orthorhombic La$_{4}$OS$_{4}$Cl$_{2}$ (Cmc2$_{1}$, No. 36) by r²SCAN → electric field gradient V$_{zz}$ at O 1.23 ×10²¹ V/m², asymmetry parameter η of the O EFG tensor 0.20, O quadrupolar coupling constant C$_{Q}$ (absolute value) 0.764 MHz, highest O NQR frequency 0.227 MHz, electric field gradient V$_{zz}$ at Cl -2.04 ×10²¹ V/m², asymmetry parameter η of the Cl EFG tensor 0.25
orthorhombic Zr$_{2}$Rh$_{3}$Si$_{4}$ (zirconium rhodium silicide) (Cmce, No. 64) by r²SCAN → electric field gradient V$_{zz}$ at Zr -8.00 ×10²¹ V/m², asymmetry parameter η of the Zr EFG tensor 0.42, Zr quadrupolar coupling constant C$_{Q}$ (absolute value) 34.0 MHz, highest Zr NQR frequency 9.89 MHz
Mg2In (Pmmn) by r²SCAN → electric field gradient V$_{zz}$ at In 11.5 ×10²¹ V/m², asymmetry parameter η of the In EFG tensor 0.46, In quadrupolar coupling constant C$_{Q}$ (absolute value) 214 MHz, highest In NQR frequency 35.0 MHz
RuCu2Zn8 (C2/m) by r²SCAN → electric field gradient V$_{zz}$ at Ru 6.13 ×10²¹ V/m², asymmetry parameter η of the Ru EFG tensor 0.55, Ru quadrupolar coupling constant C$_{Q}$ (absolute value) 68.2 MHz, highest Ru NQR frequency 19.4 MHz, electric field gradient V$_{zz}$ at Cu -1.47 ×10²¹ V/m², asymmetry parameter η of the Cu EFG tensor 0.78
monoclinic C$_{15}$H$_{14}$N$_{2}$O$_{5}$W (P2$_{1}$, No. 4) by r2SCAN+rVV10 → electric field gradient V$_{zz}$ at W 18.8 ×10²¹ V/m², asymmetry parameter η of the W EFG tensor 0.10
Rb2Pa2UTe6 (rubidium protactinium uranium telluride) (C2/m) by r2SCAN+rVV10 → electric field gradient V$_{zz}$ at Rb -3.00 ×10²¹ V/m², asymmetry parameter η of the Rb EFG tensor 0.09, Rb quadrupolar coupling constant C$_{Q}$ (absolute value) 9.67 MHz, highest Rb NQR frequency 4.84 MHz
monoclinic TlBiW$_{2}$O$_{8}$ (thallium bismuth tungsten oxide) (C2/c, No. 15) by r²SCAN → electric field gradient V$_{zz}$ at Tl 2.19 ×10²¹ V/m², asymmetry parameter η of the Tl EFG tensor 0.55, electric field gradient V$_{zz}$ at Bi 13.5 ×10²¹ V/m², asymmetry parameter η of the Bi EFG tensor 0.04, Bi quadrupolar coupling constant C$_{Q}$ (absolute value) 138 MHz, highest Bi NQR frequency 23.0 MHz
tetragonal Ce$_{4}$O$_{4}$I$_{3}$Br (P4mm, No. 99) by r2SCAN+rVV10 → electric field gradient V$_{zz}$ at Br -7.32 ×10²¹ V/m², asymmetry parameter η of the Br EFG tensor 0.16, Br quadrupolar coupling constant C$_{Q}$ (absolute value) 54.6 MHz, highest Br NQR frequency 27.4 MHz
HgScI3 (C2/m) by r2SCAN+rVV10 → electric field gradient V$_{zz}$ at Sc -0.37 ×10²¹ V/m², asymmetry parameter η of the Sc EFG tensor 0.22, Sc quadrupolar coupling constant C$_{Q}$ (absolute value) 1.97 MHz, highest Sc NQR frequency 0.420 MHz
monoclinic rhenium dinitride (P2$_{1}$/c, No. 14) by r²SCAN → electric field gradient V$_{zz}$ at Re 11.6 ×10²¹ V/m², asymmetry parameter η of the Re EFG tensor 0.41, Re quadrupolar coupling constant C$_{Q}$ (absolute value) 545 MHz, highest Re NQR frequency 158 MHz
cubic Mg$_{16}$TiAl$_{12}$ intermetallic (I$\bar{4}$3m, No. 217) by r²SCAN → electric field gradient V$_{zz}$ at Ti 0.00 ×10²¹ V/m², electric field gradient V$_{zz}$ at Al -0.55 ×10²¹ V/m², asymmetry parameter η of the Al EFG tensor 0.41, Al quadrupolar coupling constant C$_{Q}$ (absolute value) 1.95 MHz, highest Al NQR frequency 0.566 MHz
orthorhombic Sc$_{2}$PdCuIn$_{4}$ intermetallic (Amm2, No. 38) by r²SCAN → electric field gradient V$_{zz}$ at Pd 4.26 ×10²¹ V/m², asymmetry parameter η of the Pd EFG tensor 0.37, Pd quadrupolar coupling constant C$_{Q}$ (absolute value) 68.0 MHz, highest Pd NQR frequency 19.9 MHz, electric field gradient V$_{zz}$ at Cu 2.08 ×10²¹ V/m², asymmetry parameter η of the Cu EFG tensor 0.22
monoclinic CsCaBiO$_{3}$ (cesium calcium bismuth oxide) (P2$_{1}$/m, No. 11) by r2SCAN+rVV10 → electric field gradient V$_{zz}$ at Cs 10.5 ×10²¹ V/m², asymmetry parameter η of the Cs EFG tensor 0.67, Cs quadrupolar coupling constant C$_{Q}$ (absolute value) 0.869 MHz, highest Cs NQR frequency 0.177 MHz, electric field gradient V$_{zz}$ at Ca -3.03 ×10²¹ V/m², asymmetry parameter η of the Ca EFG tensor 0.70
CsLiCoBr4 (P21/m) by r2SCAN+U+rVV10 → electric field gradient V$_{zz}$ at Cs -1.32 ×10²¹ V/m², asymmetry parameter η of the Cs EFG tensor 0.10, Cs quadrupolar coupling constant C$_{Q}$ (absolute value) 0.110 MHz, highest Cs NQR frequency 0.023 MHz, electric field gradient V$_{zz}$ at Li -0.011 ×10²¹ V/m², asymmetry parameter η of the Li EFG tensor 0.79
tetragonal NbV$_{2}$Ga$_{4}$ intermetallic (I4/mmm, No. 139) by r²SCAN → electric field gradient V$_{zz}$ at Nb 6.42 ×10²¹ V/m², asymmetry parameter η of the Nb EFG tensor 0.00, Nb quadrupolar coupling constant C$_{Q}$ (absolute value) 49.7 MHz, highest Nb NQR frequency 8.28 MHz, electric field gradient V$_{zz}$ at V -3.73 ×10²¹ V/m², asymmetry parameter η of the V EFG tensor 0.00
hexagonal Hf$_{3}$SnN$_{2}$ (hafnium tin nitride) (P6$_{3}$/mmc, No. 194) by r²SCAN → electric field gradient V$_{zz}$ at Sn -25.4 ×10²¹ V/m², asymmetry parameter η of the Sn EFG tensor 0.00, electric field gradient V$_{zz}$ at N -0.39 ×10²¹ V/m², asymmetry parameter η of the N EFG tensor 0.00, N quadrupolar coupling constant C$_{Q}$ (absolute value) 0.191 MHz, highest N NQR frequency 0.144 MHz
KTlCu2F6 (I422) by r2SCAN+U → electric field gradient V$_{zz}$ at Cu -21.1 ×10²¹ V/m², asymmetry parameter η of the Cu EFG tensor 0.46, Cu quadrupolar coupling constant C$_{Q}$ (absolute value) 112 MHz, highest Cu NQR frequency 58.0 MHz
Rb3MnH8 (P63mc) by r²SCAN → electric field gradient V$_{zz}$ at Rb 1.33 ×10²¹ V/m², asymmetry parameter η of the Rb EFG tensor 0.69, Rb quadrupolar coupling constant C$_{Q}$ (absolute value) 4.28 MHz, highest Rb NQR frequency 2.31 MHz, electric field gradient V$_{zz}$ at Mn -2.87 ×10²¹ V/m², asymmetry parameter η of the Mn EFG tensor 0.00
orthorhombic Ba$_{3}$AgTl$_{2}$ intermetallic (Cmmm, No. 65) by r²SCAN → electric field gradient V$_{zz}$ at Ag 3.23 ×10²¹ V/m², asymmetry parameter η of the Ag EFG tensor 0.81, electric field gradient V$_{zz}$ at Tl -5.25 ×10²¹ V/m², asymmetry parameter η of the Tl EFG tensor 0.06
monoclinic cobalt(II) tetrafluoroborate (C2/c, No. 15) by r2SCAN+U+rVV10 → electric field gradient V$_{zz}$ at Co -6.08 ×10²¹ V/m², asymmetry parameter η of the Co EFG tensor 0.76, Co quadrupolar coupling constant C$_{Q}$ (absolute value) 61.8 MHz, highest Co NQR frequency 12.4 MHz, electric field gradient V$_{zz}$ at B -0.83 ×10²¹ V/m², asymmetry parameter η of the B EFG tensor 0.05
tetragonal Ti$_{2}$GeO$_{6}$ (P4$_{2}$/mnm, No. 136) by r²SCAN → electric field gradient V$_{zz}$ at Ti -2.16 ×10²¹ V/m², asymmetry parameter η of the Ti EFG tensor 0.75, Ti quadrupolar coupling constant C$_{Q}$ (absolute value) 12.9 MHz, highest Ti NQR frequency 2.60 MHz, electric field gradient V$_{zz}$ at Ge 4.08 ×10²¹ V/m², asymmetry parameter η of the Ge EFG tensor 0.36
BaPd2Si (R-3m) by r²SCAN → electric field gradient V$_{zz}$ at Ba -19.4 ×10²¹ V/m², asymmetry parameter η of the Ba EFG tensor 0.00, Ba quadrupolar coupling constant C$_{Q}$ (absolute value) 111 MHz, highest Ba NQR frequency 55.5 MHz, electric field gradient V$_{zz}$ at Pd 9.09 ×10²¹ V/m², asymmetry parameter η of the Pd EFG tensor 0.00
monoclinic TlHgInCl$_{4}$ (thallium mercury indium chloride) (C2/m, No. 12) by r2SCAN+rVV10 → electric field gradient V$_{zz}$ at Tl -7.40 ×10²¹ V/m², asymmetry parameter η of the Tl EFG tensor 0.76, electric field gradient V$_{zz}$ at In -3.53 ×10²¹ V/m², asymmetry parameter η of the In EFG tensor 0.64, In quadrupolar coupling constant C$_{Q}$ (absolute value) 66.0 MHz, highest In NQR frequency 10.6 MHz
monoclinic Tl$_{2}$SnCl$_{2}$F$_{4}$ (C2/m, No. 12) by r2SCAN+rVV10 → electric field gradient V$_{zz}$ at Tl 5.23 ×10²¹ V/m², asymmetry parameter η of the Tl EFG tensor 0.99, electric field gradient V$_{zz}$ at Sn 5.82 ×10²¹ V/m², asymmetry parameter η of the Sn EFG tensor 0.65, electric field gradient V$_{zz}$ at Cl 14.2 ×10²¹ V/m², asymmetry parameter η of the Cl EFG tensor 0.12
triclinic K$_{2}$Fe(SO$_{4}$)$_{2}$·2H$_{2}$O (P$\bar{1}$, No. 2) by r2SCAN+U → electric field gradient V$_{zz}$ at Fe 19.0 ×10²¹ V/m², asymmetry parameter η of the Fe EFG tensor 0.41
monoclinic BaBe(AsO$_{4}$)F (Cc, No. 9) by r²SCAN → electric field gradient V$_{zz}$ at Ba 9.91 ×10²¹ V/m², asymmetry parameter η of the Ba EFG tensor 0.60, Ba quadrupolar coupling constant C$_{Q}$ (absolute value) 56.6 MHz, highest Ba NQR frequency 29.9 MHz, electric field gradient V$_{zz}$ at Be 0.045 ×10²¹ V/m², asymmetry parameter η of the Be EFG tensor 0.38
WMo2Se4S2 (P3m1) by r2SCAN+rVV10 → electric field gradient V$_{zz}$ at W -19.1 ×10²¹ V/m², asymmetry parameter η of the W EFG tensor 0.00
orthorhombic HfFeB$_{3}$ (hafnium iron boride) (Cmcm, No. 63) by r²SCAN → electric field gradient V$_{zz}$ at Hf 8.06 ×10²¹ V/m², asymmetry parameter η of the Hf EFG tensor 0.97, Hf quadrupolar coupling constant C$_{Q}$ (absolute value) 657 MHz, highest Hf NQR frequency 126 MHz, electric field gradient V$_{zz}$ at Fe -7.70 ×10²¹ V/m², asymmetry parameter η of the Fe EFG tensor 0.32
orthorhombic Ti$_{6}$Ir$_{5}$Cu intermetallic (Immm, No. 71) by r²SCAN → electric field gradient V$_{zz}$ at Cu 4.28 ×10²¹ V/m², asymmetry parameter η of the Cu EFG tensor 0.06, Cu quadrupolar coupling constant C$_{Q}$ (absolute value) 22.8 MHz, highest Cu NQR frequency 11.4 MHz
PtIn3Ga3Ge2 (P-62m) by r²SCAN → electric field gradient V$_{zz}$ at In -9.57 ×10²¹ V/m², asymmetry parameter η of the In EFG tensor 0.34, In quadrupolar coupling constant C$_{Q}$ (absolute value) 179 MHz, highest In NQR frequency 29.5 MHz, electric field gradient V$_{zz}$ at Ga -3.44 ×10²¹ V/m², asymmetry parameter η of the Ga EFG tensor 0.99
monoclinic GeTeSe (C2/m, No. 12) by r2SCAN+rVV10 → electric field gradient V$_{zz}$ at Se -39.2 ×10²¹ V/m², asymmetry parameter η of the Se EFG tensor 0.33
Ag6HgF8 (R-3) by r²SCAN → electric field gradient V$_{zz}$ at Ag -9.15 ×10²¹ V/m², asymmetry parameter η of the Ag EFG tensor 0.59